First-principles data

## Li2CaGeO4 (space group I-4)
DFT (r2SCAN) results
total magnetic moment per atom: 0.0 μB/atom

## BiF₆Sb (space group Cm)
PBE0 results
total magnetic moment per atom: 0.0 μB/atom

## FK₃Te (space group Pm3̄m)
r2SCAN+rVV10 results
total magnetic moment per atom: 0.0 μB/atom

## GdN₅U₄ (space group P2₁/m)
DFT (r2SCAN) results
remark: the magnetic order is undecided
total magnetic moment per atom: 0.0 μB/atom

## Na₃S₄V (space group P4̄2₁c)
r2SCAN+rVV10 results
total magnetic moment per atom: 0.0 μB/atom

## Co2Mn2O5(OH)3 (space group Pm)
r2SCAN+rVV10 results
total magnetic moment per atom: 0.0 μB/atom

## Co₆HPt₂ (space group P3̄m1)
DFT (r2SCAN) results
total magnetic moment per atom: 1.3 μB/atom

## CoCs₃NiO₅ (space group P3m1)
DFT (r2SCAN) results
remark: the magnetic order is undecided
total magnetic moment per atom: 0.2 μB/atom